First-principles data

Be1 S3 Se3 Zn5 (Cm), Te at the S position (site 2 of 3), site fraction 1/9; WC (remark: doubtful: it includes the strain energy of another functional's geometry); substitution energy 1.1 eV
La1 Mg2 Pd1 (Cmcm), Al at the Mg position, site fraction 1/12; hybrid DFT (HSE06); substitution energy -0.5 eV
La2 Ni2 P1 Sb1 (P-6m2), Pt at the Ni position (next to 3 Sb), site fraction 1/8; DFT (r2SCAN); substitution energy -0.7 eV
Hf3Zn3N (Fd-3m), S substituting for N, 1 in 4; MACE-MPA-0 (machine-learned potential); substitution energy 1.5 eV
Au3 Ba2 Mg1 Zn4 (P-4m2), Cd at the Mg position, site fraction 1/4; SevenNet-0 (machine-learned potential); substitution energy -0.1 eV
C1 Mo2 Si2 Y1 (P4/mmm), Ga at the Si position, site fraction 1/16; DFT (PBEsol); substitution energy 0.4 eV
6R-TaSe2 (R3m), Ba substituting for Ta (site 2 of 2), 1 in 8; vdW-DF3-opt2 (remark: doubtful: it includes the strain energy of another functional's geometry); substitution energy 2.6 eV
Ag1 F6 Pd1 Rb2 (I4/mmm), Ca at the Rb position, site fraction 1/6; PET-OMat-S (machine-learned potential); substitution energy -1.7 eV